Calculations on a neutral H interstitial in Mg5Zn3 (space group P63/mcm) (32-atom cell, from the pure elements) with HSE06 (remark: doubtful: it includes the strain energy of another functional's geometry) yield an energy of formation of 0.28 eV.

Calculations on neutral Va_Ga (site 3 of 3) in InGa2As3 (space group Pmm2) (24-atom supercell, elemental reference states) with r2SCAN+D3(BJ) (remark: doubtful) yield an energy of formation of 3.49 eV.